Task: estimate the DFT-LDA result for a (110) slab of tetragonal Cd2SSe (No. 141) (t_film = 7.8 Å).
Answer: EA 5.23 eV

Q: What does r²SCAN give for a neutral Ga vacancy (site 2 of 6) in Ga6N5As (Cm) (24-atom cell) (remark: doubtful: a label or description may not fit the structure that was computed)?
A: The mean radial displacement of the defect's first coordination shell (positive outward) is 0.006 Å.

Task: estimate the PET-OMAD-S (machine-learned potential) result for a (100) slab of orthorhombic Ta2NbWRu2 (No. 65) (t_film = 8.9 Å).
Answer: surface energy per unit area 2.66 J/m²

Task: estimate the HSE result for monoclinic KAlTe2 (No. 15).
Answer: E_f -0.92 eV atom⁻¹

Q: What does r²SCAN give for an atomically thin sheet of monoclinic Hf3TiS2Se6 (No. 12) (layer number N = 1)?
A: The EA is 5.35 eV.

Task: estimate the rVV10 result for a Ta_{W}^× center (site 2 of 2) in orthorhombic TaW3Se8 (No. 44) (24 atoms/cell).
Answer: density of states within about 0.4 eV of the Fermi energy 0.366 states/eV per atom

Task: estimate the HSE result for a (001) slab of orthorhombic TiMo (No. 59) (t_film = 8.9 Å).
Answer: theoretical band gap 0.00 eV

Task: estimate the GGA-PBEsol result for a Na_{Mo} center in tetragonal vanadyl molybdate (VMoO5) (No. 85) (site fraction 1/4) (remark: doubtful).
Answer: density of states within about 0.4 eV of the Fermi energy 0.304 states/eV per atom and total spin moment per cell 0.971 μB

Q: What does r²SCAN give for a Zn_{Al} center in cubic NbCo4Al (No. 216) (site fraction 1/4)?
A: The lattice parameter a is 6.687 Å, the average nearest-neighbor distance at the 16-coordinate dopant site is 2.791 Å and the volume change per atom is -0.092 %.

Q: What does PET-OMAD-S (machine-learned potential) give for monoclinic Cd5HgS3TeSe2 (No. 8)?
A: The bulk modulus B0 is 53 GPa.

Task: estimate the HSE03 result for the (100) surface of SrBe2PAs (I4mm) (3.7 Å film) (remark: doubtful: the cells may differ in a second way, such as a distortion that only some of them made, so their differences needn't come from the stated change).
Answer: theoretical band gap 1.91 eV

Task: estimate the r²SCAN result for a (10-10) slab of trigonal K2AgVCl6 (No. 164) (t_film = 11.9 Å) (remark: doubtful: the reference from which the result counts may be unsound).
Answer: surface energy per unit area 0.03 J/m²

Task: estimate the r²SCAN result for a Pd_{Ga}^× center in tetragonal SrMgPd2Ga (No. 119) (25 atoms/cell).
Answer: mean radial displacement of the defect's first coordination shell (positive outward) 0.207 Å and maximum host-atom displacement Δr_max 0.207 Å

Q: What does HSE give for monoclinic TaNbMo10 (No. 12)?
A: The mean atomic volume is 15.8 Å³/atom.

Task: estimate the GGA-PBEsol result for a (010) slab of orthorhombic UMoC2 (No. 62) (t_film = 7.9 Å).
Answer: work function φ 3.49 eV

Q: What does r²SCAN give for a Cl_{Se} center in tetragonal NpOSe (No. 129) (site fraction 1/8)?
A: The ΔE_sub is -2.99 eV.